{"compound": "first transition state in the aqueous cleavage of the Zr-O bond of ZrF3-OSi(OH)3 (a cluster model of a silicate of Zr) by HF2⁻", "system": "3 further explicit waters, etchant at 1 mol/L, a path on which the metal first binds the new group; at this point: Zr-F forms and H transfer", "method": "B3LYP-D4/C-PCM", "distance between the central Zr and the leaving O [Å]": 2.010, "magnitude of the imaginary frequency ν‡ [cm-1]": 116, "zirconium–fluorine separation along the forming bond [Å]": 2.921, "∠(forming bond, bond to LG) [deg]": 80}